Computed values

According to r²SCAN, Ba3Sr5Ti8O24 in P4/mmm has an E_f of -3.43 eV per atom.
At the r²SCAN level, Al₄NiCoSc₂ in No. 38 (remark: metallic, and in good metals electrons carry most of the heat) shows a K/G of 1.70, a longitudinal elastic wave velocity (v_l) of 6.98 km s⁻¹, a shear-wave speed c_s of 4.01 km s⁻¹, a Debye-averaged speed of sound of 4.45 km s⁻¹, a Debye temperature θ_D of 529 K and a minimum lattice thermal conductivity of 1.3 W m⁻¹ K⁻¹.
At the r²SCAN level, Ti₂Y₂KO₅S₂ in No. 123 shows a ħω_p (intraband, unscreened) of 1.37 eV, a minimum principal-axis bare plasma energy ħω_p,min of 0.01 eV, an energy of the lowest-lying plasmon of 0.79 eV, a transparency window width above the plasmon energy of 3.29 eV, an opaque-surface solar absorptance α_sol of 83 % and a visible light transmittance of a 10 nm film of 95 %.
At the r²SCAN level, AlAuCuZr in No. 186 shows a mean ε2 over 800–2500 nm (interband only, no Drude term) of 20.